DFT results

When Sn2GeSi5 (Cmm2, no. 35) is calculated with r2SCAN meta-GGA, the volume per atom is 24 Å^3/atom.
We ran r2SCAN+D3(BJ) on In2SeS (P-6m2, no. 187) and found that its mh* (harmonic average over directions) is 0.284 m_0.